Computed values

Cu4Ni2Y (I4/mmm, #139) | MACE-MPA-0 (machine-learned potential) (remark: without LO-TO splitting) | top optical phonon 240 cm⁻¹
Zn2Co5Fe (I4/mmm, #139) | PET-OMat-S (machine-learned potential) (remark: without LO-TO splitting) | top optical phonon 272 cm⁻¹
IrTiSc (Pnma, #62) | MACE-MPA-0 (machine-learned potential) (remark: without LO-TO splitting) | top optical phonon 241 cm⁻¹
InZnSr3 (Cmcm, #63) | DFT (PBEsol) (remark: without LO-TO splitting) | top optical phonon 126 cm⁻¹
ZnSc2Mg (P4/mmm, #123) | PET-OMAD-S (machine-learned potential) (remark: without LO-TO splitting) | top optical phonon 250 cm⁻¹
La2RuSi (R3m) | DFT (PBEsol) (remark: without LO-TO splitting) | top optical phonon 367 cm⁻¹
CoMoTaTi (F-43m, #216) | EAM (force field) (remark: without LO-TO splitting) | top optical phonon 246 cm⁻¹
Sn2Ni3CuSb (Cm, #8) | SevenNet-l3i5 (machine-learned potential) (remark: without LO-TO splitting) | top optical phonon 245 cm⁻¹
CdSiPAs (Cc, #9) | PET-OMat-S (machine-learned potential) (remark: without LO-TO splitting) | top optical phonon 451 cm⁻¹
Ni2Y2Se (R-3m, #166) | PET-OMat-S (machine-learned potential) (remark: without LO-TO splitting) | top optical phonon 272 cm⁻¹
In6AsSb5 (Amm2, #38) | MACE-MPA-0 (machine-learned potential) (remark: doubtful: it relaxed to a cell whose proportions differ from the given one's by over 8%; without LO-TO splitting) | top optical phonon 151 cm⁻¹
Ni2RhSc4 (R-3m, #166) | DFT (PBEsol) (remark: without LO-TO splitting) | top optical phonon 265 cm⁻¹
Ag2Mg4Ca (P4_2/mnm, #136) | DFT (PBEsol) (remark: without LO-TO splitting) | top optical phonon 302 cm⁻¹
Fe4Mn3 (I4mm, #107) | SevenNet-l3i5 (machine-learned potential) (remark: without LO-TO splitting) | top optical phonon 365 cm⁻¹
Rh2NiZn3 (P-3m1) | DFT (PBEsol) (remark: without LO-TO splitting) | top optical phonon 255 cm⁻¹
MnSbTe (P2_1/c, #14) | PET-OMat-S (machine-learned potential) (remark: without LO-TO splitting) | top optical phonon 269 cm⁻¹
MnCs2Br6 (Fm-3m, #225) | MACE-MPA-0 (machine-learned potential) (remark: without LO-TO splitting) | top optical phonon 248 cm⁻¹
VZrS4 (Pc, #7) | DFT (PBEsol) (remark: without LO-TO splitting) | top optical phonon 404 cm⁻¹
FeNaCs2H6 (P-3m1, #164) | PET-OMat-S (machine-learned potential) (remark: without LO-TO splitting) | top optical phonon 1513 cm⁻¹
Sn6GaIn8 (R-3, #148) | PET-OMAD-S (machine-learned potential) (remark: without LO-TO splitting) | top optical phonon 127 cm⁻¹
Ag2SnTe3 (Cmc21) | DFT (PBEsol) (remark: without LO-TO splitting) | top optical phonon 188 cm⁻¹
Al2CuNi (Fm-3m, #225) | EAM (force field) (remark: without LO-TO splitting) | top optical phonon 257 cm⁻¹
GdCuO2 (R-3m) | SevenNet-l3i5 (machine-learned potential) (remark: without LO-TO splitting) | top optical phonon 644 cm⁻¹
Al2AuZr2 (P4/mbm, #127) | DFT (PBEsol) (remark: without LO-TO splitting) | top optical phonon 405 cm⁻¹
Zn4CdS2Te3 (R3m, #160) | PET-OMAD-S (machine-learned potential) (remark: without LO-TO splitting) | top optical phonon 317 cm⁻¹
Mn2VNb (P4/mmm, #123) | DFT (r2SCAN) (remark: without LO-TO splitting) | top optical phonon 358 cm⁻¹
SnPt4Sc5 (P4/mmm, #123) | PET-OMat-S (machine-learned potential) (remark: without LO-TO splitting) | top optical phonon 267 cm⁻¹
TlNbOF4 (C2) | DFT (r2SCAN) (remark: without LO-TO splitting) | top optical phonon 742 cm⁻¹
Al2Pt3 (P6_3/mmc, #194) | DFT (PBEsol) (remark: without LO-TO splitting) | top optical phonon 433 cm⁻¹
InZr2 (C2/m, #12) | MACE-MPA-0 (machine-learned potential) (remark: without LO-TO splitting) | top optical phonon 166 cm⁻¹
FeIn2Se4 (I-42m) | PET-OMat-S (machine-learned potential) (remark: without LO-TO splitting) | top optical phonon 233 cm⁻¹
Al2RhFe (P4/mmm, #123) | MACE-MPA-0 (machine-learned potential) (remark: without LO-TO splitting) | top optical phonon 331 cm⁻¹